Calculated properties

With r²SCAN, we obtain for F on O's site next to a vacancy of O in monoclinic HfO2 (P21/c) (in its lowest form at each charge) (remark: not checked against measurements) a relaxation volume ΔV_rel of the 0 charge state of -0.4 Å³. Calculations on interstitial H in diamond-cubic Ge (Fd-3m) (charge +1, no free-carrier scattering, 1e20 defects/cm³) with HSE06 (partly with r2SCAN force constants) + T-matrix and Boltzmann transport (remark: the same calculation in r2SCAN missed its lab check on dopants that give free carriers; rough, as an atom is too loosely held to be harmonic) yield a lattice thermal conductivity reduction at 300 K of 14 % and an excess thermal resistivity at 300 K of 2.5 m K/kW.